Computed values

## wurtzite zinc(II) oxide, S–H complex (S_O–Hᵢ), charge +1, Cs symmetry, local vibrational mode: the 3rd highest of 4 found about its light atoms, a bend or wag of H across its bond to O
r²SCAN results
remark: further local modes may be missing
proportion of the vibrational mode's kinetic energy localised on the hydrogen of the defect: 0.86
squared amplitude of the normalised mass-weighted eigenvector on one O atom at a distance of 0.98 Å from the defect H: 0.12
inclination to the c axis of the motion of the hydrogen atom in the defect: 90 deg

## Ru (0001), bare, reaction RuO4 → RuO3* + O* at a full inhibitor layer of butyl(dimethylamino)dimethylsilane (bound by SiMe2(nBu)(NMe2) → SiC8H20N* + ½ H2; 1.9 per nm²), less one molecule per cell,, in-plane cell area 1.57 nm², pressure of the gas 10 Pa
transition-state theory on optB88-vdW//r2SCAN+rVV10 results
remark: not checked against measurements; an unconfirmed saddle; with estimated vibrations
decadic logarithm of the reaction probability per incident molecule at 250 °C: 0.0

## single Pt vacancy at the Pt-terminated I4/mmm-Pt₂Si(101) surface, unreconstructed surface, lowest-energy termination
PBEsol + transition-state theory with r2SCAN vibrations results
remark: the same calculation in r2SCAN missed its lab check on pure metals' adatoms; this ideal face wouldn't be stable in equilibrium
log10 of the [010]-direction defect diffusion coefficient in cm²/s at 300 °C: -9.9

## a-HfO₂ with an OH site density of 6.7 sites/nm², reaction O-H* + HfCp2Cl2 → O-Hf(C5H5)Cl2* + CpH (HfCp2Cl2 = dichlorobis(cyclopentadienyl)hafnium) at a full inhibitor layer of (dimethylamino)trimethylsilane (bound by SiMe3(NMe2) + H* → SiC3H9* + C2H7N; 2.5 per nm²), 1.19 nm² of surface per supercell
ωB97M-V//r2SCAN+rVV10 results
remark: not checked against measurements; one patch of a glass that a learned potential made; other bonds change too
reaction energy to the adsorbed products, relative to the separated reactants: 0.98 eV
reaction energy from the separated reactants to the separated products: 0.90 eV

## amorphous In-Ga-Zn oxide (In:Ga:Zn = 1:3:2), O atom (bonded to 1 In, 1 Ga and 1 Zn; 2.91 Å from the defect) at interstitial H (charge -1; as H on metal; nearest metals Zn at 1.7 Å, Zn at 2.1 Å, Ga at 2.5 Å, In at 3.2 Å and Zn at 3.4 Å)
r²SCAN results
remark: not checked against measurements; a learned potential made the glass; usually not the lowest form at this charge; without the cell's charged background, about 0.2 eV higher per unit of positive charge; with the core hole its sign may differ
O 1s binding energy shift in the initial-state approximation, relative to the O mean in the pristine film: -0.45 eV
initial-state contribution to the O 1s binding energy shift, referenced to the same atom with no defect present: -0.19 eV

## β-Si₃N₄(0001) surface with 6.0 NH₂ and 6.0 NH groups per nm², C atom (in C4H12NSi; bonded to 3 H and Si; one of 2 alike) of the adsorbed product of the step N-H* + SiMe2(NMe2)2 → N-SiMe2(NMe2)* + HNMe2, 0.67 nm⁻² coverage
r2SCAN ΔSCF on r2SCAN+rVV10 geometries results
remark: not checked against measurements; the product may have lower forms
change in C 1s binding energy from that of C bonded to one Si and 3 H in bis(dimethylamino)dimethylsilane vapour: -1.28 eV
initial-state shift ΔE_init(C 1s) relative to C bonded to 3 H and Si in a free SiMe2(NMe2)2 molecule: -0.30 eV
C 1s final-state shift referenced to C bonded to 3 H and Si in the free Me2Si(NMe2)2 molecule: -0.98 eV

## amorphous In-Ga-Zn oxide (In:Ga:Zn = 4:2:3), Zn atom (bonded to 4 O; 3.96 Å from the defect) at an O vacancy holding one H (charge +1; as H on metal; the missing O was bonded to 2 In and 2 Ga; nearest metals Ga at 1.8 Å, Ga at 2.1 Å, In at 2.5 Å, In at 2.5 Å and Zn at 3.2 Å)
r²SCAN results
remark: not checked against measurements; a learned potential made the glass; without the cell's charged background, about 0.2 eV higher per unit of positive charge; with the core hole its sign may differ
Zn 1s binding energy shift in the initial-state approximation, relative to the Zn mean in the pristine film: 0.11 eV
initial-state contribution to the Zn 1s binding energy shift, referenced to the same atom with no defect present: 0.29 eV

## gaseous W(CO)2(N2)⁺, quartet, cation of: dicarbonyl(dinitrogen)tungsten
ωB97X-D3(BJ) results
highest Hirshfeld spin population on one carbonyl ligand: 0.19
Hirshfeld spin population on the dinitrogen ligand: 0.08

## freestanding (111)-oriented Hf₀.₅Zr₀.₅O₂ thin film 5 cation layers thick, cut from the ferroelectric orthorhombic Pca2_1 phase, polarization along c, alternating Hf and Zr planes, 2 O replaced by NH per 45 Å² cell on each surface
r2SCAN on r2SCAN+rVV10 geometries results
remark: not checked against measurements
energy of the parent bulk crystal relative to the bulk monoclinic (P21/c) phase: 54.6 meV per cation

## diamond cubic silicon, substitutional Mn, charge -1, spin 2, about Cs symmetry, nucleus: Si with 4 Si at 2.33 to 2.36 Å, 3.87 Å from the atom with the most spin, mean of 2 alike
PBEsol on HSE06 geometries results
remark: may be spin-contaminated
site spin magnetisation (Voronoi-cell integration): 0.016 electrons

## one excess Sr atom in organosilicate low-k dielectric (SiCOH) with 1/4 of bridges as CH₂, Fermi level at the middle of the band gap
DD-PBE0 on r2SCAN geometries results
remark: not checked against measurements; the glass is a bond-switching model
charge state with the lowest formation energy: 2 e

## the reaction CHCHCCHCH* → CHCHCCHC* + H* on Ni(111)
rev-vdW-DF2 results
remark: not checked against measurements
reaction energy for separately adsorbed reactants and products: 0.10 eV